Calculated properties

With DFT-PBE, we obtain for tetragonal Sr₂NbTiO₆ (space group P4/mmm) (-2% uniaxial strain along [001]) an a of 4.020 Å, a cell parameter along the c axis of 7.850 Å, a theoretical density of 5.392 g/cm3, an average nearest-neighbour interatomic distance of 2.130 Å, a shortest Ti nearest-neighbour distance of 1.946 Å and a distance from titanium to the furthest atom in its first coordination sphere of 2.010 Å.
With DFT-PBEsol, we obtain for tetragonal BaFI (space group P4/nmm) (on the lattice of BaFBr) a hole effective mass (harmonic mean over directions) of 0.692 m_0.
With MS2, we obtain for tetragonal Si₂Bi₂O (space group I4/mmm) (at 3 GPa) a density of states N(E) averaged over approximately E_F ± 0.2 eV of 0.359 states/eV per atom.
Calculations on thortveitite-type zinc pyrovanadate with rSCAN (remark: doubtful) yield a hole effective mass (harmonic mean over directions) of 2.391 m_0.
Calculations on Sn4CuAu3 (space group P-3m1) with DFT-PBE yield a cell volume per atom of 22.6 Å³ per atom.
With SevenNet-l3i5 (machine-learned potential), we obtain for cubic trichromium silicide (space group Fm3̄m) a lowest q = 0 optical phonon frequency ν_opt (minus sign if imaginary) of 113.8 1/cm.
Calculations on orthorhombic GaB₃P₄ (space group Amm2) (Imm2 order) with DFT-PBEsol (remark: doubtful: the gap is so narrow that the bands may be crossed or inverted) yield a theoretical band gap of 0.11 eV.
With DFT-PBEsol, we obtain for orthorhombic CuGaSSe (space group I2₁2₁2₁) an a of 5.427 Å, a unit-cell edge length b of 5.458 Å, a cell parameter along the c axis of 10.85 Å, a theoretical density of 5.049 g/cm3 and an average nearest-neighbour interatomic distance of 2.318 Å.
Calculations on tetragonal InAsAl₂N₄ (space group P4̄2m) with DFT-HSE06 yield a theoretical band gap of 0.00 eV.
With MACE-MPA-0 (machine-learned potential), we obtain for orthorhombic GeZr₂TiO₈ (space group C222) a cell volume per atom of 13.2 Å³ per atom.
With PW91, we obtain for layered lithium nickelate (space group R3̄m) an average v_F of 1.609 10⁵ m/s, a spin polarisation in the vicinity of the Fermi level of 100 % and a maximum site-projected spin moment of 0.787 Bohr magnetons.
With rigid-ion Morse (force field), we obtain for rhombohedral magnesia (space group R3̄m) an E − E_rocksalt of 54.15 meV per atom.